| formula | case | functional | remark | result |
|---|---|---|---|---|
| amorphous In-Zn-O with In:Zn = 2:1 | Zn atom (bonded to 4 O; 2.62 Å from the defect) at an O vacancy with one H 3.3 Å away (charge -1; as H on metal; the missing O was bonded to 3 In and 1 Zn; the metals nearest to the vacant site are In at 1.8 Å, In at 1.9 Å, In at 2.0 Å, In at 3.4 Å and In at 3.5 Å) | HSE06 on r²SCAN geometries | such values missed their lab check; a learned potential made the glass; metals trap two of the electrons, and in HSE06 such forms are almost never as stable as charge +1 | ⁶⁷Zn NQCC (C_Q) 26.7 MHz |
| amorphous Ga-Zn-O with Ga:Zn = 1:5 | Zn atom (bonded to 4 O; 2.32 Å from the defect) at interstitial H (charge -1; as a hydroxyl; nearest metals Zn at 2.3 Å, Zn at 2.3 Å, Ga at 2.4 Å, Zn at 2.4 Å and Zn at 2.6 Å) | LAK on r²SCAN geometries | such values missed their lab check; a learned potential made the glass; it may ionize in a larger cell; metals trap two of the electrons, and in HSE06 such forms are almost never as stable as charge +1 | ⁶⁷Zn NQCC (C_Q) 17.5 MHz |
| amorphous indium gallium zinc oxide with an atomic ratio of In:Ga:Zn = 3:2:1 | Zn atom (bonded to 5 O at 1.96 to 2.47 Å), quenched sample no. 4, free of defects | r²SCAN | such values missed their lab check; a learned potential made the glass | ⁶⁷Zn NQCC (C_Q) 12.6 MHz; EFG asymmetry parameter η 0.41 |
| amorphous indium gallium zinc oxide with an atomic ratio of In:Ga:Zn = 1:3:6 | Zn atom (bonded to 5 O; 3.48 Å from the defect) at interstitial H (charge +1; as a hydroxyl; nearest metals Ga at 2.5 Å, Zn at 2.6 Å, In at 3.0 Å, Zn at 3.0 Å and Zn at 3.1 Å) | LAK on r²SCAN geometries | such values missed their lab check; a learned potential made the glass | ⁶⁷Zn NQCC (C_Q) 19.1 MHz |
| low-density non-crystalline InGaZnO4 (mass density 4.75 g/cm³) | Zn atom (neighbours O at 1.90, 1.93 and 1.97 Å; H at 1.82 Å; nearest metal Zn at 2.80 Å; 1.82 Å from the defect) at an O vacancy holding two H (charge 0; as two H on metals; the missing O was bonded to 1 In and 3 Zn; nearest metals Zn at 1.8 Å, In at 1.9 Å, Zn at 2.0 Å, Zn at 3.2 Å and Zn at 3.2 Å) | r²SCAN | such values missed their lab check; a learned potential made the glass; includes a lasting rearrangement of the glass | ⁶⁷Zn NQCC (C_Q) 24.5 MHz; EFG asymmetry parameter η 0.60 |
| amorphous Ga-Zn-O with Ga:Zn = 1:1 | Zn atom (bonded to 4 O; 3.51 Å from the defect) at an O vacancy holding two H (charge 0; as two H on metals; the missing O was bonded to 2 Ga and 1 Zn; nearest metals Ga at 1.8 Å, Ga at 1.9 Å, Zn at 2.4 Å, Zn at 2.6 Å and Ga at 3.4 Å) | HSE06 on r²SCAN geometries | such values missed their lab check; a learned potential made the glass; includes a lasting rearrangement of the glass | ⁶⁷Zn NQCC (C_Q) -17.2 MHz |
| amorphous indium gallium zinc oxide with an atomic ratio of In:Ga:Zn = 5:1:6 | Zn atom (bonded to 5 O at 2.01 to 2.38 Å), quenched sample no. 6, free of defects | r²SCAN | such values missed their lab check; a learned potential made the glass; the sign means little, as η is near 1 | ⁶⁷Zn NQCC (C_Q) -22.5 MHz; EFG asymmetry parameter η 0.99 |
| amorphous In-Zn-O with In:Zn = 1:3 | Zn atom (bonded to 4 O; 3.43 Å from the defect) at an O vacancy with one H 3.4 Å away (charge -1; as H on metal; the missing O was bonded to 3 In and 1 Zn; the metals nearest to the vacant site are In at 1.7 Å, Zn at 2.0 Å, Zn at 2.2 Å, Zn at 2.7 Å and Zn at 3.0 Å) | r²SCAN | such values missed their lab check; a learned potential made the glass; it may ionize in a larger cell; metals trap two of the electrons, and in HSE06 such forms are almost never as stable as charge +1 | ⁶⁷Zn NQCC (C_Q) -8.6 MHz; EFG asymmetry parameter η 0.70 |
| amorphous Ga-Zn-O with Ga:Zn = 1:2 | Zn atom (bonded to 4 O; 3.89 Å from the defect) at interstitial H (charge +1; as a hydroxyl; nearest metals Zn at 2.4 Å, Zn at 2.5 Å, Ga at 2.6 Å, Zn at 2.7 Å and Ga at 3.4 Å) | r²SCAN | such values missed their lab check; a learned potential made the glass; includes a lasting rearrangement of the glass | ⁶⁷Zn NQCC (C_Q) -18.2 MHz; EFG asymmetry parameter η 0.37 |
| amorphous In-Ga-Zn oxide (In:Ga:Zn = 2:3:1) | Zn atom (bonded to 4 O; 1.46 Å from the defect) at an O vacancy with one H 3.9 Å away (charge -1; as H on metal; the missing O was bonded to 1 In, 2 Ga and 1 Zn; the metals nearest to the vacant site are Zn at 1.5 Å, Ga at 1.8 Å, Ga at 2.1 Å, Zn at 2.6 Å and In at 3.6 Å) | r²SCAN | such values missed their lab check; a learned potential made the glass; metals trap two of the electrons, and in HSE06 such forms are almost never as stable as charge +1 | ⁶⁷Zn NQCC (C_Q) 6.3 MHz; EFG asymmetry parameter η 0.27 |
| amorphous In-Zn-O with In:Zn = 1:2 | Zn atom (bonded to 4 O at 1.90 to 2.08 Å), quenched sample no. 7, free of defects | HSE06 on r²SCAN geometries | such values missed their lab check; a learned potential made the glass | ⁶⁷Zn NQCC (C_Q) 39.0 MHz |
| amorphous indium gallium zinc oxide with an atomic ratio of In:Ga:Zn = 4:1:1 | Zn atom (bonded to 4 O; 3.97 Å from the defect) at interstitial H (charge -1; as H on metal; nearest metals Zn at 1.8 Å, In at 1.8 Å, Zn at 3.2 Å, Ga at 3.4 Å and Ga at 3.7 Å) | HSE06 on r²SCAN geometries | such values missed their lab check; a learned potential made the glass; usually not the lowest form at this charge; includes a lasting rearrangement of the glass | ⁶⁷Zn NQCC (C_Q) 17.0 MHz |